Simulation summary

crystal; symmetry; method; result
monoclinic ZnFe2(SeO3)4; Pc; r²SCAN+U; "elastic stiffness C44 29.3 GPa; elastic stiffness C55 32.9 GPa; elastic stiffness C66 26.0 GPa; elastic stiffness C15 7.4 GPa; elastic stiffness C25 -2.8 GPa; elastic stiffness C35 -5.1 GPa"
Ir3InB; Pm-3m; r2SCAN meta-GGA; DOS at the Fermi level (SOC included) 0.52 per eV per atom
orthorhombic Tl2Ca3O6; Pbam; r2SCAN meta-GGA; splitting of the top two valence bands 0.12 eV
monoclinic Ba2RhIrO6; C2/m; r2SCAN meta-GGA; size of the spin moment per rhodium atom with spin-orbit interaction included 0.15 μ_B
hexagonal ordered Ti3Ga0.5Al0.5; P-6m2; r2SCAN meta-GGA; "shear elastic modulus 61.6 GPa; tensile modulus 157 GPa; Poisson's coefficient ν 0.28; theoretical density 4.86 g cm⁻³; incompressibility K 117 GPa; universal elastic anisotropy (AU) 0.21"
orthorhombic BaYCuS3; Cmcm; r2SCAN meta-GGA; "mean atoms-in-molecules (AIM) basin volume for Ba 26.0 Å3; mean atoms-in-molecules (AIM) basin volume for Y 14.1 Å3; mean atoms-in-molecules (AIM) basin volume for Cu 13.4 Å3; mean atoms-in-molecules (AIM) basin volume for S 28.5 Å3"
orthorhombic Y3RuCu; Pmmn; r2SCAN meta-GGA; "R at λ = 450 nm 56 %; R at λ = 550 nm 55 %; R at λ = 633 nm 54 %; R at λ = 650 nm 54 %"
orthorhombic SrLaIn2; Pmmm; r2SCAN meta-GGA; "number of electrons in occupied 5d states per La atom 2.2; EF-referenced center of mass of the occupied La 5d partial DOS -1.75 eV; number of electrons in occupied 4f states per La atom 0.1; EF-referenced center of mass of the occupied La 4f partial DOS -0.92 eV; number of electrons in occupied 5s states per In atom 1.3; EF-referenced center of mass of the occupied In 5s partial DOS -5.15 eV"
tetragonal NiAgAl2; P4/mmm; r2SCAN meta-GGA; computed band gap 0.0 eV
rhombohedral Sr3GaRhO6; R-3c; r2SCAN meta-GGA; "shear elastic modulus 66.8 GPa; tensile modulus 170 GPa; Poisson's coefficient ν 0.28; theoretical density 6.06 g cm⁻³; incompressibility K 126 GPa; universal elastic anisotropy (AU) 0.45"
tetragonal LiThBiS; P4/nmm; r2SCAN meta-GGA; formation enthalpy -1.3 eV per atom
triclinic Rb4HfO4; P-1; r2SCAN meta-GGA; atomisation energy per atom including spin-orbit effects 4.49 eV per atom